DFT results

Q: What does r2SCAN+rVV10 give for Au2Ir2Te5 in #11?
A: The mean atomic volume is 23.7 Å³/atom.

Task: estimate the r2SCAN+rVV10 result for RhZrTe4 in P-3m1.
Answer: mean atomic volume 27.3 Å³/atom